HSE06 on r2SCAN geometries predicts that bulk Ge (Fd-3m) containing P_Ge defects at a site fraction of 1.56% (6.8×10²⁰ cm⁻³) (periodically repeated neutral dopants, lattice constants fixed at the undoped r2SCAN values, no SOC, L-point conduction band edge) (remark: not checked against measurements) has a no. of mobile electrons per dopant atom of 1.